tetragonal La₅InSe₄ (I4/m, No. 87) | r2SCAN+rVV10 | net spin moment 0.00 μB per atom
hexagonal YHf₂(101̄1) slab (P6/mmm, No. 191) | r²SCAN (remark: on (10−11), next to Hf) | energy barrier for dissociating gaseous CH₄ on the surface (r²SCAN) 0.28 eV | CH₄ dissociation barrier relative to the adsorbed molecule at the r2SCAN level 0.46 eV | r2SCAN transition-state energy for CH₄ dissociation 0.28 eV
Y5Ni10Al2 (Cm) | r²SCAN | ρ_calc 6.58 g/cm³ | decomposition energy (negative if stable) 44 meV per atom | cohesive energy per atom 4.79 eV atom⁻¹ | density of states at the Fermi level 0.53 per eV per atom
Pb2HfO6 (P42/mnm) | r2SCAN+rVV10 | bulk elastic modulus 176 GPa
Li4HgCdSn2S8 (P1) | HSE06 | theoretical band gap 2.93 eV
triclinic FeW₄(N₂)₂(N₃)₂₂Br (P1, No. 1) | r2SCAN+rVV10 | largest atomic magnetic moment 3.09 Bohr magnetons | magnetization 0.01 T | magnetic energy difference ΔE = E_other − EFM (lowest-energy other order) -25 meV per magnetic atom
monoclinic Nb₂₀Ir₃Ga₇ (Pm, No. 6) | r²SCAN | V/N 16.7 Å^3/atom
Sc2SnS4 (Cmcm) | r²SCAN | ρ_calc 3.72 g/cm³ | decomposition energy (negative if stable) 39 meV per atom | cohesive energy per atom 4.97 eV atom⁻¹
hexagonal NaMg₂Hf₂Zr (P6̄m2, No. 187) | r2SCAN+rVV10 | net spin moment 0.00 μB per atom
rhombohedral CaSn₂N₂(0001) slab (R3̄m, No. 166) | r2SCAN+rVV10 | ionization energy 5.74 eV
rhombohedral FeVO₃ (R3̄, No. 148) | r2SCAN+U | enthalpy of formation -2.12 eV atom⁻¹
cubic FrPaO₃(100) slab (Pm3̄m, No. 221) | r2SCAN+rVV10 | ionization energy 4.22 eV
Hf21HgGe2C14Sb12 (R-3) | r²SCAN | enthalpy of formation -0.77 eV atom⁻¹
cubic MgPdSn (F4̄3m, No. 216) | r²SCAN | ρ_calc 6.63 g/cm³ | cohesive energy per atom 3.57 eV atom⁻¹ | density of states at the Fermi level 0.417 per eV per atom
K2ZnZrSeS3 (P1) | r²SCAN | ρ_calc 2.89 g/cm³ | decomposition energy (negative if stable) 83 meV per atom | cohesive energy per atom 3.96 eV atom⁻¹
Pr6Dy9H4O15F11 (Amm2) | r²SCAN | bulk elastic modulus 144 GPa
orthorhombic Li₅ZnNbN₄ (Pmmn, No. 59), nitrogen-site carbon (C_N) | the study of a defect (r2SCAN, against HSE06's band edges) | energy of formation of the defect with the Fermi energy at the gap centre, in the growth limit that favours it 3.14 eV
tetragonal Pd₈BiS (I4/mmm, No. 139) | r2SCAN+rVV10 | bulk elastic modulus 92 GPa
rhombohedral Ba₃SrO₄ (R3̄m, No. 166) | r²SCAN | bulk elastic modulus 79 GPa
Zr10ON10 (P3) | r²SCAN | V/N 12.4 Å^3/atom
orthorhombic Pt₂GaSb (Pmmn, No. 59) | r²SCAN | enthalpy of formation -0.55 eV atom⁻¹
Ra4CuAsS3 (P-3m1), (10-16) surface | r²SCAN | ionization energy 2.76 eV
monoclinic NaCuMgSnS₄ (Pc, No. 7) | HSE06 | theoretical band gap 2.08 eV
cubic Li₂Ir₂Zn₃Ga(110) slab (Pn3̄m, No. 224) | r²SCAN | surface energy 1.30 J/m^2